orthorhombic V5B2Ge (Fmmm), Ga_Ge center, 1 out of 4 / r²SCAN / a-axis lattice constant 8.187 Å / b-axis lattice constant 8.189 Å / c lattice constant 10.83 Å / average distance from the impurity site to the 10 nearest atoms 2.538 Å / change in average atomic volume 0.239 %